Simulation summary

Crystal, Symmetry, Case, Theory, Remark, Result
OH⁻-mediated Ga–P bond scission in the GaP model cluster GaCl2(H2O)-PH2 in water, -, "3 further explicit waters, etchant at 1 mol/L, hydrolysis", ωB97M-V/C-PCM//B3LYP-D4, "this method missed its lab check; the change with temperature is unreliable; the metal has fewer neighbors than in many solids, so may react far more easily than its film; the metal may hold too few waters; ωB97M-V's barriers on metals are below measured ones", "log10 of the Eyring rate per bond in s⁻¹ (80 °C, 1 mol/L of etchant) -2.9"
"HF-dosed β-Si3N4(0001) with 6.0 nm⁻² NH2 and 6.0 nm⁻² NH, at HF coverage 2.7 nm⁻²", -, 1.50 nm² cell, r²SCAN+rVV10, -, highest occupied level of the slab (relative to vacuum) -4.75 eV; lowest unoccupied level of the slab (relative to vacuum) -0.60 eV
amorphous SiO2 with a surface OH density of 4.1 nm⁻², -, "surface O atom (bonded to Si, and to C of the adsorbate; 2.1 Å below the adsorbate-free surface's top heavy atom) beside reacted butanal (inserted into a surface Si-O bond), coverage 0.69 per nm²", PBEsol ΔSCF on r²SCAN+rVV10 geometries, "its lab check passed, but had no case like this; one small patch, and a learned potential made the glass; the surface is metastable, as it has a lower form; other products may be lower", "core-level O 1s binding energy (from the vacuum level of the adsorbate-free surface, calibrated to one measured line) 538.22 eV; core-level O 1s binding-energy shift (relative to the substrate's own line) 0.06 eV"
reaction Ru(tmm)(CO)3* → Ru(CH2C(CH)CH2)(CO)3* + H* on Al-terminated RuAl(100), -, tmm: trimethylenemethane, harmonic transition-state theory on rev-vdW-DF2, this method missed its lab check on barriers, "log10 of the forward rate constant in s⁻¹ (200 °C) 0.9; log10 of the forward rate constant in s⁻¹ (300 °C) 3.0; log10 of the forward rate constant in s⁻¹ (400 °C) 4.5; log10 of the backward rate constant in s⁻¹ (300 °C, per site at unit coverages) -9.4; log10 of the reaction probability per collision from the gas (300 °C) -1.6"
In-Zn-O in the amorphous phase (In:Zn at. ratio 5:1), -, O atom (of those within 4 Å) whose 1s level changes most at an O vacancy (charge +2), HSE06 ΔSCF on r²SCAN geometries, "not checked against measurements; a learned potential made the glass; without the cell's charged background, about 0.2 eV higher per unit of positive charge; some sites aren't minima in HSE06; some sites include a lasting rearrangement of the glass", "core-level O 1s binding-energy shift (relative to its element's mean in the defect-free film, mean over 8 sites) 0.41 eV; core-level O 1s binding-energy shift (relative to its element's mean in the defect-free film, lowest of 8 sites) -0.21 eV; core-level O 1s binding-energy shift (relative to its element's mean in the defect-free film, highest of 8 sites) 0.84 eV"
first transition state in the aqueous cleavage of the Si-O bond of Si(OSiH3)2Cl-OSiH3 (a cluster model of SiO2) by acid hydrolysis with H3O⁺, -, "3 further explicit waters, etchant at 1 mol/L, associative path; at this point: Si-O forms", B3LYP-D4/C-PCM, -, Si-O distance (bond to the leaving group) 1.633 Å; magnitude of the imaginary frequency 125 cm-1; Si-O distance (forming bond) 2.286 Å; angle between the forming bond and the bond to the leaving group 81 degrees
fluorine interstitial (F_i) in a-InGaZnO4 quenched at a rate of 270 K/ps, -, "at a site where it rests at charge -1 as a fluoride ion, with F bonded to Ga at 2.05 Å, Ga at 2.07 Å, Zn at 2.12 Å, Fermi level at the conduction band minimum, against ½F2", HSE06, a learned potential made the glass; not checked against measurements; one site in one model; includes a lasting rearrangement of the glass, formation energy (charge -1) -3.23 eV
added nitrogen atom in amorphous TiSi, -, "in one cell, at the highest saddle of the easiest endless path, with nearby atoms Si 1.77, Ti 2.00, Ti 2.04, Ti 2.16, Ti 2.34 Å away", r2SCAN, "a learned potential made the glass; no mode is imaginary here, as the unstable one also moves the host", vibrational frequency of N in the fixed host (lowest of three modes) 210 cm⁻¹; vibrational frequency of N in the fixed host (middle of three modes) 480 cm⁻¹; vibrational frequency of N in the fixed host (highest of three modes) 657 cm⁻¹
"amorphous Si40C44H60 (SiC:H, [H] = 42 at.%)", -, "one Ne atom, at one cell's bottleneck, centred 1.71 Å from the nearest atom of the undisturbed glass, closest contact Ne to H 1.93 Å", rev-vdW-DF2 on r²SCAN+rVV10 geometries, not checked against measurements; the glass is a bond-switching model, "barrier to permeation (highest point of the easiest path through the glass, relative to the free gas) 0.61 eV; barrier to diffusion (highest point of the easiest path through the glass, relative to the lowest site) 0.63 eV"
appearance of O⁺ from gaseous SiO(OH) under electron impact (co-products: Si(OH) + 2 e⁻), -, -, PBE0-D3(BJ)//ωB97X-D3(BJ), not checked against measurements, thermochemical threshold energy at 0 K 19.41 eV
H:Si(100)-2×1 with both atoms of every dimer singly terminated, -, "reaction Si-H* + Si2H6 → Si-SiH3* + SiH4 (ligand exchange on a hydrogen-ended surface), 1.18 nm² cell", rev-vdW-DF2//r²SCAN+rVV10, not checked against measurements, "activation barrier (from the adsorbed state) 2.12 eV; transition-state energy (relative to the separated reactants) 1.72 eV; reverse barrier (from the adsorbed products) 2.23 eV; overall barrier (largest rise from any state to a later one, desorption included) 2.12 eV"
c-boron monoarsenide, -, "vacant B site, net spin 3 μB at charge 0 and 2 μB at charge -1", r2SCAN, the spin is unsure, mass-weighted displacement ΔQ between the charge states (0/-1) 1.47 amu^½ Å; largest displacement of an atom between the charge states (0/-1) 0.07 Å
Ru_4/1T-SnS2 (monolayer), -, unreacted with the surface, PBEsol, the same calculation in r2SCAN+rVV10 missed its lab check; rests on an intact structure that is metastable against reacting with the surface; the flat form isn't level, energy of the heaped or upright form less the flat-lying form 1.84 eV
reaction Al(CH3CH(CH2)CH3)3* + ScCp2Cl* → Al(CH3CH(CH2)CH3)3Cl* + ScCp2* on Al/Sc-terminated Al3Sc(111), -, -, harmonic transition-state theory on RPBE//rev-vdW-DF2, "the path may rise further; only an estimate, as no saddle converged", "log10 of the forward rate constant in s⁻¹ (200 °C, per site at unit coverages) 4.4; log10 of the forward rate constant in s⁻¹ (300 °C, per site at unit coverages) 5.9; log10 of the forward rate constant in s⁻¹ (400 °C, per site at unit coverages) 6.9; log10 of the backward rate constant in s⁻¹ (300 °C, per site at unit coverages) 11.6"
"aqueous conversion of [In(C2H3O3)(H2O)4]²⁺ (octahedral, singlet, ligand bound by 1 alcohol OH and 1 carboxyl O, protonated at coordinated alcohol O) to [In(C2H3O3)(H2O)5]²⁺ (pentagonal bipyramidal, singlet, ligand bound by 2 carboxyl O, protonated at alcohol O)", -, "balanced by liquid water; ligand, in any protonation state: glycolate", ωB97M-V/SMD//B3LYP-D4 with no outer waters, not checked against measurements, standard Gibbs energy change at 25 °C -0.6 kJ/mol
NiO⁺ formation from gas-phase NiOCl (e⁻ + NiOCl → NiO⁺ + Cl + 2e⁻), -, -, PBE0-D3(BJ)//ωB97X-D3(BJ), not checked against measurements, thermochemical threshold energy at 0 K 12.76 eV
TiN(100) (clean surface), -, "reaction [C4H7O]* + Ru(EtCp)(dmpd) → dmpd* + [C4H7O]Ru(EtCp)* (Ru(EtCp)(dmpd) = (2,4-dimethylpentadienyl)(ethylcyclopentadienyl)ruthenium) at a full inhibitor layer of butanal (bound by butanal → C4H7O* + ½ H2; 5.6 per nm²), 1.78 nm² cell, gas at 10 Pa", transition-state theory on optB88-vdW//r²SCAN+rVV10, "not checked against measurements; from a constrained structure, not a true saddle; the final products' energy is unknown; with estimated vibrations", "log10 of the net rate per site in s⁻¹, ignoring competing reactions (150 °C) -65.9; log10 of the net rate per site in s⁻¹, ignoring competing reactions (250 °C) -53.6; log10 of the net rate per site in s⁻¹, ignoring competing reactions (350 °C) -45.2"
V_O defect in the interface region of a-Al2O3 on a-InGaZnO4, -, "2.4 Å into the amorphous InGaZnO4 from interface 1, total charge 0, reaction: the O vacancy + H2 → 2 H on its cations", RPBE, one path at one site in one model; the H2 is bound to the site; may include a change elsewhere in the stack; the start is hardly a minimum; the reactants have a lower arrangement; not checked against measurements, energy of the initial state relative to the neutral site alone and H2 in the gas 1.57 eV
single Al atom on freestanding 1T-ZrS2 monolayer with two S vacancies at nearest sites on opposite faces, -, where it lands, r²SCAN+rVV10, this method missed its lab check, distance from the sheet's mid-plane 1.70 Å
polar orthorhombic (Pca21) ZrO2 with In on 3.12% of the cation sites and Nb on 3.12% of the cation sites, -, "stress-free, one quasi-random Zr30InNbO64 cell, uniform polarization reversal through the tetragonal structure", HSE06 on r²SCAN+rVV10 geometries, not checked against measurements, switching barrier 37.3 meV per formula unit
YAl3N4, Cm, "interstitial Si, an ordered alloy", DD-RSH-CAM, the guest may have taken a host atom's site; this charge state isn't settled, "distance from the Si atom to its nearest neighbour, N (charge +4) 1.70 Å; distance from the Si atom to its nearest neighbour, N (charge +3) 1.70 Å"
the reaction CH3C(CH)CH2* → CH3C(CH)CH* + H* on Si-terminated Mo3Si(110), -, -, rev-vdW-DF2, not checked against measurements, reaction energy (each species adsorbed separately) 0.04 eV
F_O in amorphous In-Ga-Zn-O (In:Ga:Zn = 3:1:2), -, "mean over sites, Fermi level at the conduction band minimum, against ½F2 and ½O2", HSE06, "a learned potential made the glass; not checked against measurements; some sites trap no further electrons; some of its traps are shallow in r2SCAN, and may ionise in a larger cell", formation energy (charge -1) 0.65 eV
reaction intermediate for cleavage of the Si–O bond in Si(OH)3-OSi(OH)3 (SiO2 cluster model) by NH3 in aqueous solution, -, "3 further explicit waters, etchant at 1 mol/L, associative path; at this point: adduct", ωB97M-V/SMD//B3LYP-D4, -, Si-O Wiberg bond order (bond to the leaving group) 0.59; intrinsic atomic orbital charge on the central Si 1.86 e; intrinsic atomic orbital charge on the leaving O -1.04 e; Si-N Wiberg bond order (new bond) 0.41